formula & system & method & remark & result \\
\hline
bilayer of GaSe-type GaInS2 (S-In-Ga-S from the bottom) on SnSe2 in AbC AccA stacking & site order bottom to top, uppercase = anion, coherently strained layers & optB86b-vdW & not checked against measurements & E_VBM − E_vac (top side) -5.687 eV; EC − E_vac,top -5.042 eV \\
two GaSe-type Ga2SSe layers, Se-Ga-Ga-S (from the bottom) on S-Ga-Ga-Se (from the bottom), AbbA BccB stacked & atomic planes listed from the bottom, A/B/C for anions and a/b/c for cations & rev-vdW-DF2 & not checked against measurements & E_VBM − E_vac (top side) -6.036 eV; EC − E_vac,top -4.419 eV \\
1L-SnSe2 on polar 1L-Al2Se3 (α-In2Se3 type) & 1×1/1×1 stack, matching strain applied to the polar layer, its 6-fold side facing SnSe2 and its polarization P pointing away & rev-vdW-DF2 with spin-orbit coupling & not checked against measurements & valence-band maximum (VBM) at Γ vs. vacuum above the slab -6.102 eV; share of the VBM partial charge density in layer 1 from the bottom 0.00 %; share of the VBM partial charge density in layer 2 from the bottom 100 %; EC(M) − E_vac,top -5.424 eV; fraction of the CBM probability density in layer 1 from the bottom 8 %; fraction of the CBM probability density in layer 2 from the bottom 92 % \\
a 6-layer stack of WSe2 in AbA CaC AbA BcB AbA BcB stacking & sites lettered from the bottom, anions in capitals & rev-vdW-DF2 & not checked against measurements & E_VBM − E_vac (top side) -5.113 eV; EC − E_vac,top -4.088 eV \\
one-layer AlInS2Se sheet isostructural with α-In2Se3, atomic layers S-Al-Se-In-S counted from the bottom & initialized polar with the tetrahedrally coordinated metal underneath the octahedrally coordinated one, then relaxed & r2SCAN+rVV10 & not checked against measurements; another form is lower than the polar one & VBM energy at 0.12 of the Γ→M path referenced to the vacuum level above -6.835 eV; EC(M) − E_vac,top -5.209 eV \\
a 5-layer stack of InSe in AbbA CaaC AbbA BccB CaaC stacking & sites lettered from the bottom, anions in capitals & r2SCAN+rVV10 & not checked against measurements & VBM relative to the vacuum level above (at 0.07 of the way from Γ to K) -5.670 eV; share of the VBM partial charge density in layer 1 from the bottom 10 %; share of the VBM partial charge density in layer 2 from the bottom 25 %; share of the VBM partial charge density in layer 3 from the bottom 31 %; share of the VBM partial charge density in layer 4 from the bottom 24 %; share of the VBM partial charge density in layer 5 from the bottom 10 % \\
SnSSe (S-Sn-Se from the bottom) on ZrSe2 bilayer with both layers on AbC sites & site order bottom to top, uppercase = anion, coherently strained layers & HSE06 on r2SCAN+rVV10 geometries & not checked against measurements & valence-band maximum (VBM) at Γ vs. vacuum above the slab -5.862 eV; share of the VBM partial charge density in layer 1 from the bottom 100 %; share of the VBM partial charge density in layer 2 from the bottom 0.00 %; EC(M) − E_vac,top -4.970 eV; fraction of the CBM probability density in layer 1 from the bottom 32 %; fraction of the CBM probability density in layer 2 from the bottom 68 % \\
bilayer of BiTeBr (Te-Bi-Br from the bottom) on BiTeBr (Br-Bi-Te from the bottom) in AcB CbA stacking & atomic planes listed from the bottom, A/B/C for anions and a/b/c for cations & LDA & not checked against measurements & E_VBM − E_vac (top side) -6.152 eV; EC − E_vac,top -4.996 eV \\
ZrSe2/CuBiP2Se6 heterostructure (monolayer on polar monolayer) & √3×√3 on 1×1, 30° twist, polar layer lattice-matched by strain, its polarization P directed toward ZrSe2, contact at its Cu-side surface & rev-vdW-DF2 & not checked against measurements & E_VBM − E_vac (top side) -5.746 eV; EC − E_vac,top -5.354 eV \\
AbC AcB-stacked antiparallel bilayer GeI2 & atomic planes listed from the bottom, A/B/C for anions and a/b/c for cations & HSE06 on r2SCAN+rVV10 geometries & not checked against measurements & VBM relative to the vacuum level above (at 0.24 of the way from Γ to K) -6.238 eV; share of the VBM partial charge density in layer 1 from the bottom 52 %; share of the VBM partial charge density in layer 2 from the bottom 48 %; EC(Γ) − E_vac,top -3.533 eV; fraction of the CBM probability density in layer 1 from the bottom 48 %; fraction of the CBM probability density in layer 2 from the bottom 52 % \\
an antiparallel bilayer of CdI2-type ZnCl2 on HfS2 in AbC BaC stacking & sites lettered from the bottom, anions in capitals, strained to a common lattice & r2SCAN+rVV10 & not checked against measurements & valence-band maximum (VBM) at Γ vs. vacuum above the slab -6.582 eV; share of the VBM partial charge density in layer 1 from the bottom 100 %; share of the VBM partial charge density in layer 2 from the bottom 0.00 %; EC(M) − E_vac,top -5.114 eV; fraction of the CBM probability density in layer 1 from the bottom 100 %; fraction of the CBM probability density in layer 2 from the bottom 0.00 % \\
double-layer WSi2N4 with no interlayer rotation and AbBcBbA BcCaCcB stacking order & under -2% biaxial strain, stacking listed bottom to top, anions in uppercase & optB86b-vdW & not checked against measurements & E_VBM − E_vac (top side) -5.477 eV; EC − E_vac,top -3.087 eV \\
4-layer GaS slab in the AbbA/CaaC/AbbA/BaaB stacking order & atomic planes listed from the bottom, A/B/C for anions and a/b/c for cations & HSE06 on r2SCAN+rVV10 geometries & not checked against measurements & valence-band maximum (VBM) at Γ vs. vacuum above the slab -6.275 eV; share of the VBM partial charge density in layer 1 from the bottom 14 %; share of the VBM partial charge density in layer 2 from the bottom 38 %; share of the VBM partial charge density in layer 3 from the bottom 36 %; share of the VBM partial charge density in layer 4 from the bottom 12 %; EC(M) − E_vac,top -3.723 eV \\
parallel bilayer of CdI2-type ZnBr2 on ZrSe2 in AbC AbC stacking & site order bottom to top, uppercase = anion, coherently strained layers & optB86b-vdW & not checked against measurements & E_VBM − E_vac (top side) -5.567 eV; EC − E_vac,top -5.207 eV \\
6-layer stack of BN in Ab Bc Ab Bc Ca Bc stacking & atomic planes listed from the bottom, A/B/C for anions and a/b/c for cations & optB86b-vdW & not checked against measurements & E_VBM − E_vac (top side) -5.860 eV; EC − E_vac,top -1.717 eV \\
single layer SnGeS2 of SnS type (upper: Ge and S, lower: Sn and S) & structural relaxation initialized in a polar state & r2SCAN & not checked against measurements & E_VBM − E_vac (top side) -5.459 eV; EC − E_vac,top -3.732 eV \\
a bilayer of WSSe (S-W-Se from the bottom) on WSSe (Se-W-S from the bottom) in AbA BcB stacking & under a vertical pressure of 1 GPa, sites lettered from the bottom, anions in capitals & LDA & not checked against measurements & E_VBM − E_vac (top side) -4.625 eV; EC − E_vac,top -3.748 eV \\
an antiparallel bilayer of CdI2-type CaCl2 in AbC AcB stacking & sites lettered from the bottom, anions in capitals & rev-vdW-DF2 & not checked against measurements & E_VBM − E_vac (top side) -8.199 eV; EC − E_vac,top -2.753 eV \\
an SnS-type monolayer of SiGeS2 (Si and S above, Ge and S below) & relaxed from a polar start & HSE06 on r2SCAN+rVV10 geometries & not checked against measurements; another form is lower than the polar one & valence-band maximum (VBM) at Γ vs. vacuum above the slab -5.992 eV; vacuum-aligned CBM at fractional position 0.83 along Γ→Y (top-side vacuum reference) -3.820 eV \\
4L GaSe (AbbA/BccB/CbbC/BaaB) & atomic planes listed from the bottom, A/B/C for anions and a/b/c for cations & rev-vdW-DF2 with spin-orbit coupling & not checked against measurements & VBM relative to the vacuum level above (at 0.11 of the way from Γ to K) -5.433 eV; share of the VBM partial charge density in layer 1 from the bottom 14 %; share of the VBM partial charge density in layer 2 from the bottom 34 %; share of the VBM partial charge density in layer 3 from the bottom 36 %; share of the VBM partial charge density in layer 4 from the bottom 17 %; EC(Γ) − E_vac,top -4.422 eV \\
bilayer ZnI2 with CdI2-type layers in parallel AbC AbC registry & atomic planes listed from the bottom, A/B/C for anions and a/b/c for cations & rev-vdW-DF2 & not checked against measurements & E_VBM − E_vac (top side) -6.178 eV; EC − E_vac,top -4.352 eV \\
bilayer of GaSe-type GaInSe2 (Se-Ga-In-Se from the bottom) on ZrSe2 in AbC AccA stacking & site order bottom to top, uppercase = anion, coherently strained layers & rev-vdW-DF2 with spin-orbit coupling & not checked against measurements & valence-band maximum (VBM) at Γ vs. vacuum above the slab -5.940 eV; share of the VBM partial charge density in layer 1 from the bottom 46 %; share of the VBM partial charge density in layer 2 from the bottom 54 %; EC(M) − E_vac,top -5.494 eV; fraction of the CBM probability density in layer 1 from the bottom 99 %; fraction of the CBM probability density in layer 2 from the bottom 1 % \\
single-layer α-In2Se3-structured AlGaTe3 with atomic planes Te/Al/Te/Ga/Te from the bottom up & polarization-flipped form with the fourfold metal on top, at the lattice of the polar form with the fourfold metal at the bottom & HSE06 on r2SCAN+rVV10 geometries & not checked against measurements; the polar form is unstable & VBM energy at 0.30 of the Γ→M path referenced to the vacuum level above -4.718 eV; EC(M) − E_vac,top -3.430 eV \\
bilayer of CdI2-type ZnBr2 on PtSe2 with parallel layers in AbC/BcA stacking & site order bottom to top, uppercase = anion, coherently strained layers & LDA & not checked against measurements & E_VBM − E_vac (top side) -5.702 eV; EC − E_vac,top -4.304 eV \\
PtSSe stacked AbC BaC on a SnS2 layer, its Se side down and S side up (Se-Pt-S) & site order bottom to top, uppercase = anion, coherently strained layers & r2SCAN+rVV10 & not checked against measurements & VBM relative to the vacuum level above (at 0.45 of the way from Γ to K) -6.658 eV; share of the VBM partial charge density in layer 1 from the bottom 2 %; share of the VBM partial charge density in layer 2 from the bottom 98 %; EC(M) − E_vac,top -6.024 eV; fraction of the CBM probability density in layer 1 from the bottom 98 %; fraction of the CBM probability density in layer 2 from the bottom 2 % \\
bilayer of HfSSe (Se-Hf-S from the bottom) on HfSSe (S-Hf-Se from the bottom) in AbC AcB stacking & atomic planes listed from the bottom, A/B/C for anions and a/b/c for cations & r2SCAN+rVV10 & not checked against measurements & valence-band maximum (VBM) at Γ vs. vacuum above the slab -6.042 eV; share of the VBM partial charge density in layer 1 from the bottom 76 %; share of the VBM partial charge density in layer 2 from the bottom 24 %; EC(M) − E_vac,top -4.968 eV; fraction of the CBM probability density in layer 1 from the bottom 1 %; fraction of the CBM probability density in layer 2 from the bottom 99 % \\
HfSSe (Se-Hf-S from the bottom) on HfS2 bilayer with both layers on AbC sites & site order bottom to top, uppercase = anion, coherently strained layers & LDA & not checked against measurements & E_VBM − E_vac (top side) -5.744 eV; EC − E_vac,top -5.411 eV \\
bilayer of GaSe-type GaInSe2 (Se-Ga-In-Se from the bottom) on GaSe-type GaInSe2 (Se-In-Ga-Se from the bottom) in AbbA BaaB stacking & atomic planes listed from the bottom, A/B/C for anions and a/b/c for cations & rev-vdW-DF2 with spin-orbit coupling & not checked against measurements & VBM energy at 0.17 of the Γ→M path referenced to the vacuum level above -5.866 eV; share of the VBM partial charge density in layer 1 from the bottom 50 %; share of the VBM partial charge density in layer 2 from the bottom 50 %; EC(Γ) − E_vac,top -4.902 eV; fraction of the CBM probability density in layer 1 from the bottom 50 %; fraction of the CBM probability density in layer 2 from the bottom 50 % \\
SnSSe(S-Sn-Se)/PtSe2 in AbC BcA stacking, SnSSe on top and its atoms listed from the bottom & site order bottom to top, uppercase = anion, coherently strained layers & LDA & not checked against measurements & E_VBM − E_vac (top side) -5.515 eV; EC − E_vac,top -5.285 eV \\
a parallel bilayer of CdI2-type ZnBr2 on SnS2 in AbC BcA stacking & sites lettered from the bottom, anions in capitals, strained to a common lattice & rev-vdW-DF2 & not checked against measurements & E_VBM − E_vac (top side) -6.892 eV; EC − E_vac,top -5.423 eV \\